Computed values

When P substituting for O (14-fold site) in La3SiN3O2 in Fmm2 (1 in 8) is calculated with DFT-LDA (remark: doubtful: the moment doesn't fit the electron count, so bands are partly filled on this k-mesh), the net spin moment of the cell is 0.567 μB and the largest spin moment on one atom is 0.043 μB.